Calculated properties

| crystal | symmetry | case | measured | functional | result |
|---|---|---|---|---|---|
| IrFe2MnO6 | #2 | - | - | r2SCAN+U | average volume per atom 11.0 Å³ per atom |
| magnesium telluride | #131 | - | MgTe (phase not stated): cohesive energy = 571 kJ/mol (heats of formation); MgTe (wurtzite, P63mc): density = 3.86 g/cm³ (calculated density) | r2SCAN+rVV10 | D_calc 3.67 g/cc; energy relative to the most stable decomposition products 397 meV/atom; cohesive energy E_c 2.79 eV per atom |
| Ba3Sb2P4 | P21/m | - | - | r2SCAN | heat of formation -0.86 eV per atom |
| Mn5MoC2 | #65 | double counting: fixed, bands: pbesol, kelvin: 600 | - | PBEsol+DMFT at 600 K with a fixed double counting, paramagnetic | E_g (DMFT, paramagnetic) 0.0 eV; largest long-time local moment (z component, paramagnetic DMFT) 2.09 Bohr magnetons; largest DMFT instantaneous local moment m_inst along the spin quantisation axis 2.78 Bohr magnetons |
| ReTa2C2 | #139 | - | - | PBEsol | net magnetic moment μ 0.00 μB/atom |
| AlCoMgCu4Cs4F24 | #10 | - | - | r2SCAN+U | maximum local magnetic moment 2.94 Bohr magnetons; J_s 0.00 T; E(lowest non-FM order) − E(FM) -66.1 meV per magnetic atom |
| MnZnCaN2 | #156 | - | - | HSE06 | theoretical E_g 1.65 eV |
| VBSeS3 | #2 | - | - | r2SCAN+rVV10 | D_calc 3.32 g/cc; energy relative to the most stable decomposition products 129 meV/atom; cohesive energy E_c 4.45 eV per atom |
| CrVF8 | P21 | - | - | r2SCAN+U+rVV10 | heat of formation -2.87 eV per atom |
| ZrNb2O7 | C2/c | - | - | r2SCAN+rVV10 | D_calc 5.28 g/cc; energy relative to the most stable decomposition products 23 meV/atom; cohesive energy E_c 7.12 eV per atom |
| HgGeSb2 | #122 | - | - | r2SCAN | E_rel (α-NaFeO2 type) 106 meV/atom |
| InCo6N3 | #99 | - | - | r2SCAN | heat of formation 0.08 eV per atom |